At the DFT-r2SCAN level, NiCu5 (No. 187) shows a density of states within about 0.2 eV of the Fermi level of 0.447 states/eV per atom, a Drude plasma energy (mean over directions) of 7.010 eV, a Drude plasma energy (in the basal plane) of 7.452 eV, a Drude plasma energy (along c) of 6.030 eV, a resistivity times mean free path, ρλ (mean over directions) of 7.283 10⁻¹⁶ Ω m² and a resistivity times mean free path, ρλ (in the basal plane) of 6.204 10⁻¹⁶ Ω m². According to DFT-r2SCAN, BaGeF4 (No. 38) has a static permittivity of 10. At the DFT-r2SCAN level, La2ScSnN (P4/mmm) (on the lattice of La2YSnN) shows a density of states within about 0.2 eV of the Fermi level of 0.942 states/eV per atom, a Drude plasma energy (mean over directions) of 3.627 eV, a Drude plasma energy (in the basal plane) of 3.562 eV, a Drude plasma energy (along c) of 3.755 eV, a resistivity times mean free path, ρλ (mean over directions) of 14.50 10⁻¹⁶ Ω m² and a resistivity times mean free path, ρλ (in the basal plane) of 15.31 10⁻¹⁶ Ω m². According to r²SCAN+rVV10, LiMn3S4F2 (P-3m1) (+1% uniaxial strain along [11-20]) has a mean transverse strain of -0.332 %. According to DFT-HSE06, CsRbBr4 (C2/m) has a volume of 46 Å³ per atom. According to DFT-PBEsol, Sn4SSe2Te (No. 65) (at the lattice parameters of Pb4SSe2Te) has a calculated band gap of 0.0 eV. At the evGW0@r²SCAN level, MgHgO2 (R-3m) shows a calculated band gap of 3.3 eV. At the TASK level, SrPbF6 (strontium hexafluoroplumbate(IV)) (No. 166) shows a mean electron mass of 0.92 electron masses.